Computed values

[r2SCAN] orthorhombic Sm3Cu4Ge4 (samarium copper germanide) (space group Immm, No. 71): theoretical density = 8.25 g/cm^3, energy relative to competing phases = -1 meV atom⁻¹, electronic density of states at the Fermi level N(EF) = 0.21 per eV per atom
[r2SCAN+rVV10] rhombohedral GeTa2Se2 (space group R3m, No. 160): theoretical density = 9.99 g/cm^3, energy relative to competing phases = 95 meV atom⁻¹, cohesive energy = 5.83 eV per atom, electronic density of states at the Fermi level N(EF) = 0.47 per eV per atom
[r2SCAN] ε-nickel nitride: theoretical density = 8.22 g/cm^3, energy relative to competing phases = 31 meV atom⁻¹, cohesive energy = 4.66 eV per atom, electronic density of states at the Fermi level N(EF) = 0.53 per eV per atom [experiment: Ni3N (hexagonal, P6322): density = 7.66 g/cm³]
[vdW-DF-cx] trigonal TlAcI (thallium actinium iodide) (space group P-3m1, No. 164): theoretical density = 7.94 g/cm^3
[r2SCAN] cubic intermetallic Ir7Al (space group Fm-3m, No. 225): theoretical density = 20.19 g/cm^3, energy relative to competing phases = 11 meV atom⁻¹, cohesive energy = 6.93 eV per atom, electronic density of states at the Fermi level N(EF) = 0.64 per eV per atom
[r2SCAN] monoclinic zinc metaborate (space group Pc, No. 7): theoretical density = 4.28 g/cm^3, cohesive energy = 5.91 eV per atom [experiment: ZnB2O4 (phase not stated): density = 4.2 g/cm³ (single crystal)]
[r2SCAN] PtAlSi (space group F-43m): theoretical density = 8.52 g/cm^3, energy relative to competing phases = -30 meV atom⁻¹, cohesive energy = 5.44 eV per atom, electronic density of states at the Fermi level N(EF) = 0.30 per eV per atom
[r2SCAN] Au5Ga (space group P63/mcm): theoretical density = 16.89 g/cm^3, energy relative to competing phases = 44 meV atom⁻¹, cohesive energy = 3.36 eV per atom, electronic density of states at the Fermi level N(EF) = 0.24 per eV per atom